MgCN₂ (space group R3̄m) | PBE | calculated least direct gap: 4.63 eV
Co₂(AsO₄)F (space group I4₁/amd) | r²SCAN+rVV10 | calculated least direct gap: 1.70 eV
Cs₂Co₂O₅ (space group R3̄m) | r²SCAN+U | calculated least direct gap: 1.69 eV
BaCuSb (space group P6₃/mmc) | HSEsol | calculated least direct gap: 0.67 eV | density: 6.30 g/cm³ | energy above competing phases: -65 meV/atom
LaY₂ScO₆ (space group P1̄) | PBE | calculated least direct gap: 4.34 eV
Mg3SiSe4Br2 (space group Pnma) | HSE06 | calculated least direct gap: 3.76 eV
CsNa₂AuS₂ (space group C2/c) | HSE06 | calculated least direct gap: 3.52 eV | density: 4.43 g/cm³ | energy above competing phases: 23 meV/atom
RbZnScF₆ (space group F4̄3m) | r2SCAN | calculated least direct gap: 6.95 eV